Computed values

CH3CNCH2* on the Ni-terminated δ-Ni2Si(100) surface (axes b < a < c); rev-vdW-DF2; net Bader charge on the adsorbate -0.21 e; work function change on adsorption (one adsorbate per 1.05 nm²) -0.80 eV; highest harmonic wavenumber of the adsorbate 3090 cm-1